crystal, symmetry, system, functional, remark, result
LiBaAs, P-6m2, "Y substituting for Ba, 1 in 8", r2SCAN, -, total spin moment per cell 1 Bohr magnetons; largest local spin magnetic moment μ_spin 0.082 Bohr magnetons
BaMgB2O5, "C2, #5", "Rb incorporated on the Ba sublattice (RbBa), on 1 of 6 sublattice sites", PBEsol, -, total spin moment per cell 0.978 Bohr magnetons; largest local spin magnetic moment μ_spin 0.061 Bohr magnetons
Ruddlesden–Popper Ba3Sn2O7, -, "vanadium incorporated on the Sn sublattice, on 1 of 4 sublattice sites", LDA+U, -, total spin moment per cell 0.998 Bohr magnetons; largest local spin magnetic moment μ_spin 0.977 Bohr magnetons
Bi2MoO6 (bismuth molybdenum oxide), "P4_2/mnm, #136", "Sn incorporated on the Bi sublattice (SnBi), doped with 25% tin", mTASK, -, total spin moment per cell 1 Bohr magnetons; largest local spin magnetic moment μ_spin 0.849 Bohr magnetons
2H-AgNiO2, "P6_3/mmc, #194", "neutral missing Ni atom (VNi), supercell size: 32 atoms", r2SCAN, -, total spin moment per cell 4.018 Bohr magnetons
NiF4, P-1, "O substituting for F (3-fold site), 1 in 28", rVV10, doubtful: it relaxed to a cell whose proportions differ from the given one's by over 8%, total spin moment per cell 15 Bohr magnetons; largest local spin magnetic moment μ_spin 1.751 Bohr magnetons
GdVO4 (gadolinium vanadium oxide), "I4_1/a, #88", "S incorporated on the O sublattice (S_O), on 1 of 16 sublattice sites", optPBE-vdW, -, total spin moment per cell 28 Bohr magnetons; largest local spin magnetic moment μ_spin 6.772 Bohr magnetons
NaFeSO4F, "P-1, #2", "Se incorporated on the O sublattice (SeO) (site 4 of 4), on 1 of 16 sublattice sites", r²SCAN+rVV10, -, total spin moment per cell 0.000 Bohr magnetons; largest local spin magnetic moment μ_spin 3.502 Bohr magnetons
KLa2TaO6 (potassium lanthanum tantalum oxide), "R3, #146", "W incorporated on the Ta sublattice (WTa), on 1 of 4 sublattice sites", optB86b-vdW, -, total spin moment per cell 0.999 Bohr magnetons; largest local spin magnetic moment μ_spin 0.611 Bohr magnetons
Ba3UAgS6 (barium uranium silver sulfide), "R-3c, #167", "Pa incorporated on the U sublattice (PaU), on 1 of 4 sublattice sites", PBEsol, -, total spin moment per cell 3 Bohr magnetons; largest local spin magnetic moment μ_spin 1.034 Bohr magnetons
Cd4Hg2Se3Te3, "P3m1, #156", "Ag incorporated on the Hg sublattice (AgHg) (next to 1 Se and 3 Te), on 1 of 6 sublattice sites", PBE0, doubtful, total spin moment per cell 0.000 Bohr magnetons; largest local spin magnetic moment μ_spin 0.000 Bohr magnetons
Sn2Ge9Si, "P3m1, #156", "Al incorporated on the Sn sublattice (AlSn) (site 1 of 2), on 1 of 8 sublattice sites", PBEsol, "doubtful: the moment doesn't fit the electron count, so bands are partly filled on this k-mesh", total spin moment per cell 0.524 Bohr magnetons; largest local spin magnetic moment μ_spin 0.024 Bohr magnetons
Zn2Ti3O8, C2/m, "neutral Li interstitial, 26-atom cell", PBEsol, "doubtful: the moment doesn't fit the electron count, so bands are partly filled on this k-mesh", total spin moment per cell 0.793 Bohr magnetons; largest local spin magnetic moment μ_spin 0.141 Bohr magnetons
MgCd2Se3, Cm, "As substituting for Se (site 2 of 6), 1 in 12", r²SCAN+rVV10, "doubtful: the moment doesn't fit the electron count, so bands are partly filled on this k-mesh", total spin moment per cell 0.778 Bohr magnetons; largest local spin magnetic moment μ_spin 0.279 Bohr magnetons
fcc Co, -, "substitutional W (WCo), on 1 of 27 sublattice sites", vdW-DF-cx, doubtful, total spin moment per cell 38.75 Bohr magnetons
Sr3Al2MoO9, P-3m1, "neutral Sr vacancy (site 2 of 2), 45-atom cell", r²SCAN+rVV10, -, total spin moment per cell 2 Bohr magnetons; largest local spin magnetic moment μ_spin 0.326 Bohr magnetons
Mg2LaNbN4 (magnesium lanthanum niobium nitride), "Pmn2_1, #31", "Se incorporated on the N sublattice (SeN) (site 3 of 3), on 1 of 16 sublattice sites", MGGAC, -, total spin moment per cell 0.997 Bohr magnetons; largest local spin magnetic moment μ_spin 0.410 Bohr magnetons
15R-SiC, -, "Mg incorporated on the Si sublattice (MgSi) (site 4 of 5), on 1 of 35 sublattice sites", AM05, -, total spin moment per cell 1.943 Bohr magnetons; largest local spin magnetic moment μ_spin 0.194 Bohr magnetons
CuAu-ordered CuInS2, P-4m2, "Pd substituting for In, 1 in 8", LDA, "doubtful: the moment doesn't fit the electron count, so bands are partly filled on this k-mesh", total spin moment per cell 1.238 Bohr magnetons; largest local spin magnetic moment μ_spin 0.379 Bohr magnetons
cubic InN, -, "Br incorporated on the N sublattice (BrN), on 1 of 16 sublattice sites", optB86b-vdW, "doubtful: the moment doesn't fit the electron count, so bands are partly filled on this k-mesh", total spin moment per cell 0.590 Bohr magnetons; largest local spin magnetic moment μ_spin 0.019 Bohr magnetons
Li2MnBr4 (lithium manganese bromide), "Cmmm, #65", "Cd incorporated on the Li sublattice (CdLi), on 1 of 8 sublattice sites", PBEsol, doubtful, total spin moment per cell 19 Bohr magnetons
ScZn3InO6, R3m, "Au substituting for Zn (site 3 of 3), 1 in 9", r2SCAN, -, total spin moment per cell 1 Bohr magnetons; largest local spin magnetic moment μ_spin 0.435 Bohr magnetons
BaIn2Te4, I422, "neutral Te-on-In antisite, 28-atom cell", HSE06, -, total spin moment per cell 1 Bohr magnetons; largest local spin magnetic moment μ_spin 0.284 Bohr magnetons
KLiMgO2, C2/m, "neutral Mg vacancy, 30-atom cell", DD-RSH-CAM, -, total spin moment per cell 2 Bohr magnetons; largest local spin magnetic moment μ_spin 0.769 Bohr magnetons